Computed values

Q: What does r²SCAN+U+rVV10 give for Tl2MnBr5 in P3?
A: The cell volume per atom is 35.0 Å^3/atom.

Q: What does PBE give for tetragonal K2Eu2OS2 in I4/mmm?
A: The ρ_calc is 4.14 g/cm³, the energy above the convex hull of competing phases is 83 meV per atom, the cohesion energy is 3.92 eV atom⁻¹ and the density of states at the Fermi level is 0.14 per eV per atom.

Task: estimate the r²SCAN result for trigonal Ba2SrHf2SnO9 in P-3m1.
Answer: magnetic moment per atom 0.00 μB per atom

Q: What does r²SCAN+rVV10 fit to orders, mean field give for CsMn2SbS in I4mm (transition: Néel)?
A: The molecular-field Néel point (fit to ordered spin states) is 1371 K.

Q: What does PBEsol give for LiRhSe2 in R3m?
A: The computed direct gap E_g^dir is 0.87 eV.

Task: estimate the rev-vdW-DF2 result for Y2RuGa6 in Fm-3m.
Answer: formation energy from the elements -0.56 eV atom⁻¹

Q: What does r²SCAN give for trigonal rubidium hexafluorohafnate in P-3m1?
A: The formation energy from the elements is -3.72 eV atom⁻¹.

Task: estimate the r²SCAN result for monoclinic NaCuMnS2 in P21/m.
Answer: magnetic moment per atom 0.00 μB per atom

Task: estimate the PBE result for cubic ZrAg2Zn in Fm-3m.
Answer: compression modulus 108 GPa

Q: What does r²SCAN+rVV10 give for ScAl3C3 in R3m?
A: The magnetic moment per atom is 0.00 μB per atom.

Task: estimate the PBEsol+DMFT at 1200 K with a fixed double counting, paramagnetic result for Fe5Be2P in I4/mcm (double counting: fixed, kelvin: 1200).
Answer: DMFT gap in the paramagnetic phase 0.0 eV, effective mass enhancement from dynamical mean-field theory 2.3, Sommerfeld constant per formula unit calculated within DMFT 101.2 mJ/(mol K²), max. long-lived local moment m_z (DMFT, PM phase) 1.5 Bohr magnetons and maximum instantaneous local moment along a single axis (DMFT) 2.09 Bohr magnetons

Q: What does G0W0 with the Bethe-Salpeter equation (from r²SCAN) give for cubic Cs2SrMgH6 in Fm-3m (remark: estimated for the indirect exciton, with the direct one at 5.06 eV)?
A: The computed G0W0+BSE optical gap is 4.72 eV.

Q: What does r²SCAN give for cubic MoNi6Al in Fm-3m?
A: The ρ_calc is 8.74 g/cm³, the energy above the convex hull of competing phases is 59 meV per atom, the cohesion energy is 4.82 eV atom⁻¹ and the density of states at the Fermi level is 0.73 per eV per atom.

Q: What does r²SCAN+rVV10 give for monoclinic Sr2MnO3(OH) in P21?
A: The ρ_calc is 5.01 g/cm³ and the cohesion energy is 5.15 eV atom⁻¹.

When PbBr2 (PbCl2 type, Pnma) is measured, the formation enthalpy is -66.2 kcal/mol (298 K).
Q: What does PBE give for orthorhombic lead(II) bromide in Cmce?
A: The formation energy from the elements is -0.94 eV atom⁻¹.

Q: What does HSE06+D3 give for monoclinic GeBr3 in C2/m?
A: The magnetic moment per atom is 0.00 μB per atom.

Task: estimate the the learned potential PET-MAD (on structures that it relaxed and DFT didn't) result for KNaTiF6 in P4/nmm (ion: Na, by: interstitial).
Answer: Na interstitial migration energy E_m (machine learning interatomic potential) 0.54 eV

Task: estimate the r²SCAN result for hexagonal EuBeSiO4 in P63 (remark: the magnetic order is undecided).
Answer: magnetic moment per atom 1.00 μB per atom

Task: estimate the r²SCAN result for orthorhombic LuPtGe in Pnma.
Answer: ρ_calc 13.24 g/cm³, cohesion energy 5.81 eV atom⁻¹ and density of states at the Fermi level 0.34 per eV per atom

Q: What does PBE0 give for olivine-type beryllium aluminum oxide?
A: The magnetic moment per atom is 0.00 μB per atom.

Task: estimate the r²SCAN result for monoclinic YScCo2Ge4 in P21/m.
Answer: cell volume per atom 17.0 Å^3/atom

Q: What does r²SCAN+U give for tetragonal RbNaMnI4 in I-4 (remark: the magnetic order is undecided)?
A: The magnetic moment per atom is 0.00 μB per atom.

Q: What does r²SCAN give for hexagonal HfCo6Ge6 in P6/mmm?
A: The ρ_calc is 9.64 g/cm³, the energy above the convex hull of competing phases is 72 meV per atom, the cohesion energy is 4.62 eV atom⁻¹ and the density of states at the Fermi level is 0.50 per eV per atom.

Q: What does r²SCAN+rVV10 give for tetragonal BeCN2 in I-4m2?
A: The computed direct gap E_g^dir is 4.52 eV.